Computed values

* Ba2FeO4 [P21/c], at 300 K: r2SCAN+U phonon frequency below which 50% of the heat is carried for a grain size of 100 nm 44 1/cm, phonon frequency below which 90% of the heat is carried for a grain size of 100 nm 305 1/cm
* Eu1 O6 Sn1 Te1 [#149], evaluated at temperature T = 300 K: r²SCAN phonon frequency below which 50% of the heat is carried for a grain size of 100 nm 69 1/cm, phonon frequency below which 90% of the heat is carried for a grain size of 100 nm 200 1/cm
* Al2CO [P-4m2], at 600 K: r²SCAN phonon frequency below which 50% of the heat is carried for a grain size of 100 nm 225 1/cm, phonon frequency below which 90% of the heat is carried for a grain size of 100 nm 380 1/cm
* Mn1 O6 Y2 Zn1 [#14], evaluated at temperature T = 600 K: r2SCAN+U phonon frequency below which 50% of the heat is carried for a grain size of 100 nm 82 1/cm, phonon frequency below which 90% of the heat is carried for a grain size of 100 nm 284 1/cm
* mullite-type YMn2O5, evaluated at temperature T = 600 K: r2SCAN+U phonon frequency below which 50% of the heat is carried for a grain size of 100 nm 89 1/cm, phonon frequency below which 90% of the heat is carried for a grain size of 100 nm 279 1/cm
* CsCeCuS3 [Cmcm], at 600 K: r2SCAN+rVV10 phonon frequency below which 50% of the heat is carried for a grain size of 100 nm 55 1/cm, phonon frequency below which 90% of the heat is carried for a grain size of 100 nm 144 1/cm
* double perovskite LiBa2ReO6, evaluated at temperature T = 300 K: r²SCAN phonon frequency below which 50% of the heat is carried for a grain size of 100 nm 69 1/cm, phonon frequency below which 90% of the heat is carried for a grain size of 100 nm 369 1/cm
* Lu1 O6 V2 [#2], evaluated at temperature T = 300 K: r2SCAN+U phonon frequency below which 50% of the heat is carried for a grain size of 100 nm 69 1/cm, phonon frequency below which 90% of the heat is carried for a grain size of 100 nm 338 1/cm